{"compound": "clean Mo(110) surface", "system": "Hf atom (bonded to 10 C and 2 Cl, and to 2 Mo of the surface) of intact adsorbed HfCp2Cl2, coverage 0.89 per nm²", "method": "r²SCAN+rVV10", "remark": "at best metastable, as a reacted form is lower", "min. Hf-C bond distance [Å]": 2.50, "maximum Hf–C bond length [Å]": 2.56, "internuclear distance of the hafnium-chlorine bond [Å]": 2.69, "distance from Hf to the nearest surface Mo atom [Å]": 3.22, "maximum bond length r_max(Hf–Mo_surf) [Å]": 3.25, "perpendicular height above the outermost heavy atom of the adsorbate-free substrate [Å]": 3.0}